Calculated properties

With OFR2, we obtain for V₂TiN in P4/nmm a DOS near E_F (about ±0.2 eV) of 0.742 states/eV per atom.

With DFT (PBEsol), we obtain for Sr2Hg2InGa5 in C2 a DOS near E_F (about ±0.2 eV) of 0.315 states/eV per atom.

Calculations on CaAuBi in P63mc (+3% biaxial strain in the (0001) plane) with r2SCAN meta-GGA yield a DOS near E_F (about ±0.2 eV) of 0.098 states/eV per atom, a strain energy of 18.59 meV per atom and an average in-plane stress (tensile positive) of 3.592 GPa.

With DFT-LDA, we obtain for FeMnYGe₂ in I4̄m2 (+1.5% (001) biaxial strain) a DOS near E_F (about ±0.2 eV) of 0.532 states/eV per atom, a spin polarization near the Fermi level of -20.42 %, a maximum site-projected spin moment of 2.121 μB, a MAE per atom (> 0 for easy axis) of 0.087 meV per atom, a magnetocrystalline anisotropy energy density (positive for an easy axis) of 0.896 MJ/m³ and an element-resolved orbital moment for the most magnetic element of 0.028 μB.